r2SCAN+rVV10 predicts that the reaction Ru(chd)(CO)3 → Ru(chd)(CO)2* + CO* (Ru(chd)(CO)3 = tricarbonyl(1,3-cyclohexadiene)ruthenium) at a full inhibitor layer of butanethiol (bound by BuSH → C4H9S* + ½ H2; 5.6 per nm²) on clean TiN(100) (1.78 nm² cell) (remark: not checked against measurements; from a constrained structure, not a true saddle; the reference layer relaxed to a lower form) has a transition-state energy (relative to the separated reactants) of 6.42 eV and a shift of the transition-state energy by the inhibitor (inhibited less uninhibited surface, each at its best site) of 7.34 eV.
rev-vdW-DF2//r2SCAN+rVV10 predicts that the reaction [C4H9S]* + Ru(PhEt)(Et-chd) → [C4H9S]Ru(PhEt)* + Et-chd (Ru(PhEt)(Et-chd) = (1-ethyl-1,4-cyclohexadiene)(ethylbenzene)ruthenium) at a full inhibitor layer of butanethiol (bound by BuSH → C4H9S* + ½ H2; 5.7 per nm²) on clean (0001) surface of ruthenium (1.57 nm² cell) (remark: not checked against measurements; from a constrained structure, not a true saddle; its electronic state is in doubt) has a transition-state energy (relative to the separated reactants) of 7.06 eV and an activation barrier (from the adsorbed state) of 7.56 eV.
r2SCAN+rVV10 gives the reaction O-H* + MoCl5 → O-MoCl4* + HCl at a full inhibitor layer of pivalic acid (bound by tBuCOOH + OH* → C5H9O2* + H2O; 2.8 per nm²), less one molecule per cell, on OH-terminated amorphous SiO2 (4.1 OH nm⁻²) (1.45 nm² cell) (remark: not checked against measurements; one patch of a glass that a learned potential made; the slab has a lower form) a transition-state energy (relative to the separated reactants) of 0.05 eV, an activation barrier (from the adsorbed state) of 1.10 eV, a shift of the transition-state energy by the inhibitor (inhibited less uninhibited surface, each at its best site) of 0.47 eV, a reaction energy (from the separated reactants to the adsorbed products) of -0.36 eV and a reaction energy (from the separated reactants to the separated products) of -0.03 eV.
HSE06-D3(BJ)//r2SCAN+rVV10 predicts that the reaction O-H* + SiMe2(nBu)(NMe2) → O-SiMe2(nBu)* + HNMe2 (SiMe2(nBu)(NMe2) = butyl(dimethylamino)dimethylsilane) on OH-terminated amorphous HfO2 (6.7 OH nm⁻²) (1.19 nm² cell) (remark: r2SCAN+rVV10 missed its lab check on barriers; one patch of a glass that a learned potential made) has a transition-state energy (relative to the separated reactants) of -0.37 eV.
rev-vdW-DF2//r2SCAN+rVV10 gives the reaction [CH2O]* + Mo(NtBu)2(NMe2)2 → NMe2* + [CH2O]Mo(NtBu)2(NMe2)* (Mo(NtBu)2(NMe2)2 = bis(tert-butylimido)bis(dimethylamido)molybdenum) at a full inhibitor layer of trimethoxy(propyl)silane (bound by Si(nPr)(OMe)3 → SiC5H13O2* + CH2O* + ½ H2; 2.0 per nm²) on clean (110) surface of tungsten (1.48 nm² cell) (remark: not checked against measurements; an unconfirmed saddle) a transition-state energy (relative to the separated reactants) of 2.00 eV and an activation barrier (from the adsorbed state) of 2.76 eV.
r2SCAN+rVV10 gives the reaction O-H* + Ru(tmm)(CO)3 → O-Ru(CO)3(tmm·H)* (Ru(tmm)(CO)3 = tricarbonyl(trimethylenemethane)ruthenium) at a full inhibitor layer of 3-hexyne (bound by hexyne + H* → C6H11*; 2.8 per nm²), less one molecule per cell, on Cu2O(100) slab with 5.6 bridge-bonded OH per nm² (native Cu oxide model) (1.43 nm² cell) (remark: not checked against measurements) a transition-state energy (relative to the separated reactants) of 0.66 eV, an activation barrier (from the adsorbed state) of 1.49 eV, a shift of the transition-state energy by the inhibitor (inhibited less uninhibited surface, each at its best site) of 0.47 eV and a reaction energy (from the separated reactants to the adsorbed products) of -0.04 eV.
ωB97M-V//r2SCAN+rVV10 gives the reaction N-H* + Ru(EtCp)2 → N-Ru(EtCp)* + EtCpH (Ru(EtCp)2 = bis(ethylcyclopentadienyl)ruthenium) at a full inhibitor layer of acetylacetone (enol) (bound by Hacac + NH2* → C5H7O2* + NH3; 3.4 per nm²) on a-Si3N4 with 4.3 NH2/nm² and 4.3 NH/nm² (1.16 nm² cell) (remark: not checked against measurements; from a constrained structure, not a true saddle; its edge-sharing tetrahedra may be unusually reactive; one patch of a glass that a learned potential made; the slab has a lower form) a transition-state energy (relative to the separated reactants) of 5.92 eV, an activation barrier (from the adsorbed state) of 6.81 eV and a shift of the transition-state energy by the inhibitor (inhibited less uninhibited surface, each at its best site) of 3.93 eV.
rev-vdW-DF2//r2SCAN+rVV10 gives the reaction O-H* + MoCl5 → O-MoCl4* + HCl at a full inhibitor layer of isopropanol (bound by iPrOH + OH* → C3H7O* + H2O; 3.6 per nm²), less one molecule per cell, on OH-terminated amorphous Al2O3 (7.2 OH nm⁻²) (1.11 nm² cell) (remark: not checked against measurements; one patch of a glass that a learned potential made; the slab has a lower form) a transition-state energy (relative to the separated reactants) of -0.08 eV, an activation barrier (from the adsorbed state) of 0.72 eV, a shift of the transition-state energy by the inhibitor (inhibited less uninhibited surface, each at its best site) of 0.94 eV, a reaction energy (from the separated reactants to the adsorbed products) of -0.78 eV and a reaction energy (from the separated reactants to the separated products) of -0.61 eV.
rev-vdW-DF2//r2SCAN+rVV10 predicts that the reaction [C4H12NSi]* + Ru(tmm)(CO)3 → [C4H12NSi]Ru(tmm)(CO)2* + CO (Ru(tmm)(CO)3 = tricarbonyl(trimethylenemethane)ruthenium) at a full inhibitor layer of bis(dimethylamino)dimethylsilane (bound by SiMe2(NMe2)2 + H* → SiC4H12N* + C2H7N; 2.0 per nm²) on OH-terminated amorphous TiO2 (4.1 OH nm⁻²) (1.46 nm² cell) (remark: not checked against measurements; an unconfirmed saddle; one patch of a glass that a learned potential made) has a transition-state energy (relative to the separated reactants) of 1.36 eV and an activation barrier (from the adsorbed state) of 1.85 eV.
r2SCAN+rVV10 gives the reaction Si-CH3 + H2O → Si-OH + CH4 of one molecule with one Si-CH3 bond in a-SiCN:H with 39 at.% H (modeled as Si36N22C28H54) (mean over 3 typical bonds) (remark: barely checked against measurements; the glass is a bond-switching model; probably about 0.2 eV too low, to judge by coupled cluster on molecules) a transition-state energy (relative to the free gas and the empty glass) of 1.84 eV and an activation barrier (from the molecule's lowest state beside the bond) of 2.39 eV.
r2SCAN on r2SCAN+rVV10 geometries predicts that the reaction Si-C + HF → Si-F + H-C of one molecule with one Si-C bond in amorphous SiOCN with 11 at.% H (Si40O40N18C10H14 model) (at one 1.84 Å bond picked as typical, with the attacked Si bonded to 1 O and 3 C, and the leaving C to 2 H and 2 Si at angles of 105°, 109° and 114° to the bond) (remark: barely checked against measurements; the glass is a bond-switching model; probably about 0.2 eV too low, to judge by coupled cluster on molecules) has a transition-state energy (relative to the free gas and the empty glass) of 1.71 eV and an activation barrier (from the molecule's lowest state beside the bond) of 1.02 eV.
r2SCAN+rVV10 predicts that the reaction HfCl4 → HfCl3* + Cl* at a full inhibitor layer of CF3COOH (bound by CF3COOH → C2O2F3* + ½ H2; 6.1 per nm²) on clean (111) surface of copper (1.48 nm² cell) (remark: not checked against measurements; the inhibitors move aside, over an unknown barrier; the top may be a constrained point on the way into the layer) has a transition-state energy (relative to the separated reactants) of 1.29 eV, an activation barrier (from the adsorbed state) of 1.68 eV and a shift of the transition-state energy by the inhibitor (inhibited less uninhibited surface, each at its best site) of 2.40 eV.
r2SCAN on r2SCAN+rVV10 geometries predicts that the reaction Si-O + HCl → Si-Cl + H-O of one molecule with one Si-O bond in FSG (SiOF) with 7 at.% F (modeled as Si36F8O68) (at one 1.63 Å bond picked for a low transition state, with the attacked Si bonded to 4 O, and the leaving O to 2 Si at an angle of 132° to the bond) (remark: barely checked against measurements; the glass is a bond-switching model; probably about 0.2 eV too low, to judge by coupled cluster on molecules; the highest of 2 saddles) has a transition-state energy (relative to the free gas and the empty glass) of 1.11 eV and an activation barrier (from the molecule's lowest state beside the bond) of 1.33 eV.
HSE06-D3(BJ)//r2SCAN+rVV10 predicts that the reaction Si-H* + MoO2Cl2 → Si-Cl* + MoHO2Cl at a full inhibitor layer of butylphosphonic acid (bound by BuPO3H2 + H* → PC4H10O3* + H2; 5.1 per nm²), less one molecule per cell, on Si(100)-(2×1):H with one H per dimer atom (1.18 nm² cell) (remark: not checked against measurements; from a constrained structure, not a true saddle) has a transition-state energy (relative to the separated reactants) of 0.44 eV, an activation barrier (from the adsorbed state) of 1.41 eV and a shift of the transition-state energy by the inhibitor (inhibited less uninhibited surface, each at its best site) of 0.13 eV.
PBE0-D3(BJ) on r2SCAN+rVV10 geometries gives the reaction Si-O + H2 → Si-H + H-O of one molecule with one Si-O bond in amorphous-phase Si2N2O (mean over 3 typical bonds) (remark: barely checked against measurements; a learned potential made the glass; probably about 0.2 eV too low, to judge by coupled cluster on molecules; at some sites the attacked bond doesn't fully break) a transition-state energy (relative to the free gas and the empty glass) of 2.83 eV and an activation barrier (from the molecule's lowest state beside the bond) of 2.73 eV.
r2SCAN on r2SCAN+rVV10 geometries gives the reaction P-O + HCl → P-Cl + H-O of one molecule with one P-O bond in phosphosilicate glass (PSG) with P:Si = 1:8 (Si32P4O74 model) (at one 1.58 Å bond picked for a low transition state, with the attacked P bonded to 4 O, and the leaving O to 1 P and 1 Si at an angle of 137° to the bond) (remark: barely checked against measurements; the glass is a bond-switching model; other bonds change too; probably about 0.2 eV too low, to judge by coupled cluster on molecules; the highest of 2 saddles) a transition-state energy (relative to the free gas and the empty glass) of 1.50 eV and an activation barrier (from the molecule's lowest state beside the bond) of 1.48 eV.
rev-vdW-DF2 on r2SCAN+rVV10 geometries gives the reaction Si-O + H2O → Si-OH + H-O of one molecule with one Si-O bond in OSG (SiCOH) with a Si-CH2-Si to Si-O-Si ratio of 1:3 (Si32C16O48H32 cell) (at one 1.62 Å bond picked for a low product, with the attacked Si bonded to 4 O, and the leaving O to 2 Si at an angle of 162° to the bond) (remark: barely checked against measurements; the glass is a bond-switching model; probably about 0.2 eV too low, to judge by coupled cluster on molecules) a transition-state energy (relative to the free gas and the empty glass) of 0.82 eV and an activation barrier (from the molecule's lowest state beside the bond) of 1.12 eV.
optB88-vdW//r2SCAN+rVV10 gives the reaction HfCl4 → HfCl3* + Cl* at a full inhibitor layer of butylphosphonic acid (bound by BuPO3H2 → PC4H10O3* + H*; 3.8 per nm²), less one molecule per cell, on clean (001) surface of C54-type TiSi2 (1.57 nm² cell) (remark: not checked against measurements; an unconfirmed saddle; other bonds change too; the slab has a lower form) a transition-state energy (relative to the separated reactants) of -1.58 eV, an activation barrier (from the adsorbed state) of 0.43 eV and a shift of the transition-state energy by the inhibitor (inhibited less uninhibited surface, each at its best site) of 1.64 eV.
r2SCAN on r2SCAN+rVV10 geometries predicts that the reaction Si-CH3 + H2O → Si-OH + CH4 of one molecule with one Si-CH3 bond in organosilicate glass (SiCOH) with one methyl group to three Si (modelled as Si30C10O55H30) (at one 1.83 Å bond picked as typical, with the attacked Si bonded to 3 O and 1 C, and the leaving C to 3 H and 1 Si at angles of 110°, 111° and 111° to the bond) (remark: barely checked against measurements; the glass is a bond-switching model; probably about 0.2 eV too low, to judge by coupled cluster on molecules) has a transition-state energy (relative to the free gas and the empty glass) of 1.84 eV and an activation barrier (from the molecule's lowest state beside the bond) of 2.18 eV.
r2SCAN on r2SCAN+rVV10 geometries predicts that the reaction Si-OH + H2O → Si-OH + H2O of one molecule with one Si-OH bond in Si36O75H6 model of amorphous SiO2 with a 1:6 OH-to-Si ratio (at one 1.61 Å bond picked as typical, with the attacked Si bonded to 4 O, and the leaving O to 1 H and 1 Si at an angle of 127° to the bond) (remark: barely checked against measurements; the glass is a bond-switching model; probably about 0.2 eV too low, to judge by coupled cluster on molecules) has a transition-state energy (relative to the free gas and the empty glass) of 1.13 eV and an activation barrier (from the molecule's lowest state beside the bond) of 1.50 eV.
r2SCAN+rVV10 predicts that the reaction Si-C + HF → Si-F + H-C of one molecule with one Si-C bond in amorphous SiC:H dielectric whose H atomic fraction is 42% (represented by Si40C44H60) (at one 1.9 Å bond picked for a low transition state, with the attacked Si bonded to 4 C, and the leaving C to 4 Si at angles of 86°, 121° and 122° to the bond) (remark: barely checked against measurements; the glass is a bond-switching model; probably about 0.2 eV too low, to judge by coupled cluster on molecules) has a transition-state energy (relative to the free gas and the empty glass) of 0.51 eV and an activation barrier (from the molecule's lowest state beside the bond) of 0.94 eV.
rev-vdW-DF2//r2SCAN+rVV10 gives the reaction InCp → In* + C5H5* (InCp = (cyclopentadienyl)indium) on clean (110) surface of molybdenum (1.12 nm² cell) (remark: r2SCAN+rVV10 missed its lab check on barriers; a higher saddle may lie on the way) a transition-state energy (relative to the separated reactants) of -2.30 eV.
PBE0-D3(BJ) on r2SCAN+rVV10 geometries predicts that the reaction Si-O + HF → Si-F + H-O of one molecule with one Si-O bond in organosilicate glass (SiCOH) with two methyl groups to three Si (modelled as Si27C18O45H54) (at one 1.61 Å bond picked as typical, with the attacked Si bonded to 4 O, and the leaving O to 2 Si at an angle of 145° to the bond) (remark: barely checked against measurements; the glass is a bond-switching model; probably about 0.2 eV too low, to judge by coupled cluster on molecules; the highest of 2 saddles) has a transition-state energy (relative to the free gas and the empty glass) of 1.04 eV and an activation barrier (from the molecule's lowest state beside the bond) of 1.46 eV.
rev-vdW-DF2 on r2SCAN+rVV10 geometries gives the reaction Ta-O + HF → Ta-F + H-O of one molecule with one Ta-O bond in amorphous-phase Ta2O5 (at one 2.01 Å bond picked for a low transition state, with the attacked Ta bonded to 5 O, and the leaving O to 3 Ta at angles of 100° and 141° to the bond) (remark: barely checked against measurements; a learned potential made the glass; probably about 0.2 eV too low, to judge by coupled cluster on molecules; the search is unsure in glasses with a metal; the attacked bond doesn't fully break) a transition-state energy (relative to the free gas and the empty glass) of -0.09 eV and an activation barrier (from the molecule's lowest state beside the bond) of 0.44 eV.